Calculated properties

Formula; Symmetry; System; Method; Remark; Result; expt.
RuMoSi4; P4/mmm; -; r2SCAN meta-GGA; -; cell volume per atom 15 Å³ per atom; -
zinc-blende GaSb; F-43m; +1.5% biaxial strain in the (110) plane, other dimensions held; PET-OMat-S+D3(BJ) (machine-learned potential); -; frequency of the lowest Γ-point optical mode (negative values denote imaginary frequencies) 212.8 cm⁻¹; -
wurtzite HgTe; -; lattice fixed to that of CdTe; PBE0; doubtful: the k-mesh, or the interpolation on it, may be too coarse; calculated band gap 0.6 eV; unstrained HgTe (phase not stated): band gap = 0.0 eV (zero-gap material)
Fe6PdNi intermetallic; P4/mmm; (001) plane strained biaxially by -1.5%; optB88-vdW; -; magnetization M 2.1 μB/atom; -
mercury zinc oxide (HgZn3O4); P3m1; -; DFT (PBE); -; "ρ_calc 6.994 g/cc; mean NN distance 2.021 Å; unit cell dimension a 3.339 Å; lattice parameter c 11.33 Å; average Hg-site bond length (4 nearest neighbors) 2.275 Å"; -
Pb2Cd2SeTe3; Pmmm; -; r2SCAN meta-GGA; -; calculated band gap 0.0 eV; -
calcium gallium oxide (CaGa4O7); C2/c; -; PBE+D3; doubtful; hole eff. mass (directional harmonic avg.) 1.761 m0; -
tin platinum selenide (SnPtSe4); P2/m; lattice fixed to that of SnPtS4; rev-vdW-DF2; -; calculated band gap 0.0 eV; -